Within SCAN, monoclinic Co2PdSe4 in C2/m (remark: doubtful: it includes the strain energy of another functional's geometry) is found to have a formation energy of -0.33 eV atom⁻¹.
Within rev-vdW-DF2, rhombohedral Cr2Hf2C3 in R3m (remark: doubtful: it includes the strain energy of another functional's geometry) is found to have a formation energy of -0.42 eV atom⁻¹.
Within PBEsol, monoclinic Fe5Co4Ge in C2/m is found to have a formation energy of -0.09 eV atom⁻¹.
Within PET-MAD-S 1.6 (machine-learned potential), monoclinic Mg2La3In4 in C2/m is found to have a formation energy of -0.59 eV atom⁻¹.
BaAg2GeSe3S in Cm was studied in r²SCAN, where its formation energy equals -0.87 eV atom⁻¹.
Ca2Rh2Zn in C2/c was studied in HSE06 (remark: doubtful: it includes the strain energy of another functional's geometry), where its formation energy equals -0.49 eV atom⁻¹.
monoclinic ordered Hf0.75Zr0.25Se0.25Te1.75 in Cm was studied in HSE06+D3(BJ) (remark: doubtful: it includes the strain energy of another functional's geometry), where its formation energy equals -1.04 eV atom⁻¹.
monoclinic PtNb2Te6 in C2/m was studied in LDA (remark: doubtful: it includes the strain energy of another functional's geometry), where its formation energy equals -0.39 eV atom⁻¹.